Calculated properties

Calculations on amorphous SiO<sub>2</sub>-B<sub>2</sub>O<sub>3</sub>-TiO<sub>2</sub> (29 mol% B<sub>2</sub>O<sub>3</sub> and 6.5 mol% TiO<sub>2</sub>, balance SiO<sub>2</sub>) with r2SCAN+rVV10 (remark: a learned potential made the glass; the cells have voids) yield an isochoric specific heat capacity from harmonic phonons at 500 K of 1.04 kJ/(kg K) and an isochoric specific heat capacity from harmonic phonons at 600 K of 1.12 kJ/(kg K).
Calculations on amorphous Se<sub>43</sub>Ge<sub>40</sub>As<sub>17</sub> with r2SCAN+rVV10 (remark: a learned potential made the glass) yield a mass per unit volume of 4.70 g/cm³.